Calculations on InAl2NAs2 (Cm) with r2SCAN yield a volume of 19.3 Å³/atom.

Calculations on Ti2VGe2 (P4/mbm) with r2SCAN yield a volume of 15.3 Å³/atom.